Computed values

crystal, symmetry, functional, density of states effective mass for electrons mde with the HSE06 hybrid functional [m0]
Sr3CdO4, Pm-3m, "HSE06 with spin-orbit coupling where it matters, at 300 K", 0.24
brownmillerite Ba2In2O5, -, "HSE06 with spin-orbit coupling where it matters, at 300 K", 0.29